Computed values

| Compound | Space group | Case | Functional | Remark | Result |
|---|---|---|---|---|---|
| RhIr3Mo8Nb4 | No. 8 | - | DFT-PBEsol | - | average volume per atom 15.6 Å³ per atom |
| Ni2Co7Fe | No. 156 | Zn incorporated on the Co sublattice (Zn_Co) (site 3 of 7), dopant: Zn, 14.3% | DFT-PBEsol | doubtful | net spin magnetization integrated over the cell 13.22 μB |